Computed values

the isolated neutral I–Lu diatomic system (lowest electronic state found, relative to the separate atoms) was studied in scalar-relativistic LDA (remark: not checked against measurements), where its interaction energy at a separation of 0.9 Å equals 446.1 eV, its interaction energy at a separation of 1 Å equals 286.6 eV, its interaction energy at a separation of 1.1 Å equals 188.3 eV, its interaction energy at a separation of 1.2 Å equals 124.5 eV, its interaction energy at a separation of 1.3 Å equals 83.23 eV and its interaction energy at a separation of 1.4 Å equals 56.43 eV.
an isolated pair of neutral Ar and Fe atoms (lowest electronic state found, relative to the separate atoms) was studied in scalar-relativistic MP2 (remark: not checked against measurements), where its interaction energy at a separation of 1.1 Å equals 43.59 eV, its interaction energy at a separation of 1.2 Å equals 29.03 eV, its interaction energy at a separation of 1.4 Å equals 13.03 eV, its interaction energy at a separation of 1.6 Å equals 6.365 eV, its interaction energy at a separation of 1.8 Å equals 3.234 eV and its interaction energy at a separation of 2 Å equals 1.780 eV.
Within scalar-relativistic MP2, the isolated neutral N–Ar diatomic system (lowest electronic state found, relative to the separate atoms) (remark: not checked against measurements) is found to have an interaction energy at a separation of 0.8 Å of 75.41 eV, an interaction energy at a separation of 0.9 Å of 44.05 eV, an interaction energy at a separation of 1 Å of 26.28 eV, an interaction energy at a separation of 1.1 Å of 16.25 eV, an interaction energy at a separation of 1.2 Å of 10.60 eV and an interaction energy at a separation of 1.3 Å of 7.385 eV.
Within scalar-relativistic LDA, an isolated pair of neutral Rb and Re atoms (lowest electronic state found, relative to the separate atoms) (remark: not checked against measurements) is found to have an interaction energy at a separation of 0.8 Å of 578.0 eV, an interaction energy at a separation of 0.9 Å of 357.6 eV and an interaction energy at a separation of 1 Å of 224.3 eV.